Calculated properties

When a surface O atom (bonded to H and Si, and to In of the adsorbate; donating an H bond to O; level with the adsorbate-free surface's top heavy atom) beside the adsorbed product of the step O-H* + InMe3 → O-InMe2* + CH4 on α-quartz SiO$_{2}$(10$\bar{1}$0) carrying 7.6 nm⁻² of vicinal silanols (surface coverage 0.76 nm⁻²) is calculated with r2SCAN+rVV10 (remark: the product may have lower forms), the O-H bond distance is 0.99 Å, the O-Si bond distance is 1.64 Å, the O–In bond length to the adsorbate is 2.37 Å and the r(H···O) as hydrogen-bond donor is 1.65 Å.